{"formula": "Ca₂GeSe₃", "sg": "P-3m1", "xc": "GGA-PBEsol", "formation energy [eV/atom]": -1.40}
{"formula": "Ga2B4As3N3", "sg": "P3m1", "xc": "HSE", "calculated band gap [eV]": 0.00}